Simulation summary

Calculations on Re$_{5}$B$_{6}$ in P6$_{3}$/mmc with PBEsol yield a bulk elastic modulus of 366 GPa.